Simulation summary

formula  symmetry  lab value  theory  result
ThSi2-type YSi2  I41/amd  YSi2 (phase not stated): band gap 0 eV (metallic, no gap)  r2SCAN+rVV10  calculated electronic band gap 0.0 eV
Ru2SrO8  R-3  -  r2SCAN  ρ 3.97 g/cm³; signed distance to the hull of all other phases (positive above) 84 meV atom⁻¹; cohesive energy (E_coh) 4.66 eV atom⁻¹; total DOS at the Fermi energy 0.57 per eV per atom
CoLiN  Pnma  -  r2SCAN  modulus of rigidity 45 GPa; tensile modulus 110 GPa
AgIn2PSe2  I-4m2  -  HSE06  calculated direct gap E_g^dir 0.86 eV